{"formula": "cubic AlSe2", "sg": "#205", "xc": "SevenNet-0 (machine-learned potential)", "remark": "doubtful: it includes the strain energy of another functional's geometry", "energy relative to the P1 structure [meV/atom]": 177.3}
{"formula": "fluorite-type silicon(IV) oxide", "xc": "SCAN", "remark": "doubtful: it includes the strain energy of another functional's geometry", "energy relative to the P1 structure [meV/atom]": 1239}
{"formula": "hexagonal TeSe", "sg": "#194", "xc": "RPA@r²SCAN", "remark": "doubtful: it includes the strain energy of another functional's geometry", "energy relative to the P1 structure [meV/atom]": 256.3}